Calculated properties

Formula	Functional	Remark	Result
GaAs(001)–Lu$_3$Si$_5$ interface	r²SCAN	-	interfacial energy γ 0.22 J m-2
In(101) on Si3N4(0001) (β-silicon nitride structure)	r²SCAN+rVV10	this method failed its lab check	ideal work of separation 0.87 J m-2; work of adhesion W$_{ad}$ (at most 2γ_metal) 0.87 J m-2; contact angle (CA) 47 °
Ta(110)/LaRh(010) interface	r²SCAN+rVV10	-	ideal work of separation 2.78 J m-2; shortest nearest-neighbour distance across the interface 2.51 Å; contact potential difference 2.20 eV
LaOBr(001)/IrO$_2$(110) interface	r²SCAN+rVV10	this method missed its lab check	static dielectric constant κ of the film's parent bulk crystal perpendicular to the interface 11.1; bulk-crystal electronic permittivity of the film material in the film's out-of-plane direction 4.27
Al$_3$Sc(111)–ruthenium diboride-type RuB$_2$(110) interface	r²SCAN+rVV10	this method failed its lab check	ideal work of separation 3.27 J m-2; work of adhesion W$_{ad}$ (at most 2γ_metal) 3.00 J m-2; contact angle (CA) 0 °
Ge/Zn0.1875Mg0.8125S on GaAs(110)	HSE06 + spin-orbit coupling	-	valence band discontinuity ΔE$_v$ (positive if higher in the first layer) 2.991 eV; theoretical E$_g$(first layer) 0.711 eV; theoretical E$_g$(second layer) 4.107 eV
Cd$_2$SeTe(001)–Ni$_2$In interface	r²SCAN with HSE06 band edges	this method failed its lab check	Schottky barrier to the conduction band 0.04 eV; Schottky barrier to the valence band 1.06 eV
P4/mbm Mo3B2(201) on I-42d AgAlS2(101)	r²SCAN+rVV10 with HSE06 band edges	this method failed a lab check: a barrier's change between two metals on one substrate	Schottky barrier to the conduction band 1.38 eV; Schottky barrier to the valence band 1.81 eV
Pm-3m LaZn(110) on P-4m2 Si3Ge(112) [diamond structure (110)]	r²SCAN+rVV10	this method failed a lab check: work of separation	ideal work of separation 2.70 J m-2
junction between SrSnO$_3$ and SrZrO$_3$ grown on BaSnO$_3$(001)	a dielectric-dependent hybrid + spin-orbit coupling	-	valence band discontinuity ΔE$_v$ (positive if higher in the first layer) -0.050 eV; theoretical E$_g$(first layer) 3.928 eV; theoretical E$_g$(second layer) 5.916 eV
Rh(111) on Li2SiO3(100) (lithium metasilicate structure)	r²SCAN+rVV10 with HSE06 band edges	-	Schottky barrier to the conduction band 3.42 eV
tetragonal ZrO$_2$(100) covered by InSb(110)	r²SCAN+rVV10 with HSE06 band edges	-	valence band discontinuity ΔE$_v$ (positive if higher in the film) 4.01 eV; conduction band discontinuity ΔE$_c$ (positive if higher in the film) -1.59 eV
Pnma Ca2SiO4(010) on R-3 MnTiO3(01-12)	r²SCAN+rVV10 with HSE06 band edges	-	valence band discontinuity ΔE$_v$ (positive if higher in the film) -1.57 eV; conduction band discontinuity ΔE$_c$ (positive if higher in the film) 1.01 eV
P63mc GaN(11-20) on P-4m2 AlGaAs2(112) [zincblende (110)]	r²SCAN+rVV10 with HSE06 band edges	-	valence band discontinuity ΔE$_v$ (positive if higher in the film) -1.32 eV; conduction band discontinuity ΔE$_c$ (positive if higher in the film) 0.13 eV
P-3m1 Ge2Sb2Te5(0001) on R-3 MgPSe3(0001)	r²SCAN+rVV10 with HSE06 band edges	-	valence band discontinuity ΔE$_v$ (positive if higher in the film) 2.04 eV; conduction band discontinuity ΔE$_c$ (positive if higher in the film) -0.63 eV
CuAl$_2$(101)/AgGaSe$_2$(101) interface	r²SCAN+rVV10	this method failed a lab check: work of separation	ideal work of separation 1.21 J m-2
amorphous Hf$_{0.8}$Al$_{0.2}$O$_{1.9}$/3C-SiC interface	dielectric-dependent PBE0	a learned potential made the glass; this method failed its lab check	theoretical energy gap of the insulator 6.390 eV
HoAs(100)/SrTiO$_3$(100) interface	r²SCAN+rVV10	this method failed a lab check: work of separation	ideal work of separation 1.93 J m-2
YZn(100) on a ferroelectric orthorhombic ZrO$_2$(100) substrate	r²SCAN+rVV10 with HSE06 band edges	this method failed a lab check: a barrier's change between two metals on one substrate	Schottky barrier to the conduction band 0.94 eV; Schottky barrier to the valence band 4.56 eV
CoPt(100)/Sc$_2$S$_3$(001) interface	r²SCAN+rVV10	-	shortest nearest-neighbour distance across the interface 2.40 Å; interface dipole 0.20 eV
Bi$_2$Se$_3$O$_{10}$(100) covered by NaInSe$_2$(01$\bar{1}$2)	r²SCAN+rVV10 with HSE06 band edges	-	valence band discontinuity ΔE$_v$ (positive if higher in the film) 2.12 eV
Fd-3m MgAl2O4(111) on Pna21 MgGeN2(010)	r²SCAN+rVV10	-	ideal work of separation 2.31 J m-2; shortest nearest-neighbour distance across the interface 1.83 Å; interface dipole -0.92 eV
4H-SiC(0001)–Pt$_3$Pb interface	r²SCAN with HSE06 band edges	this method failed its lab check	Schottky barrier to the conduction band 1.87 eV; Schottky barrier to the valence band 1.27 eV
bilayer with arsenene on top of ZrNI	r²SCAN+rVV10 with HSE06 band edges	-	conduction band discontinuity ΔE$_c$ (positive if higher in the top layer) 0.697 eV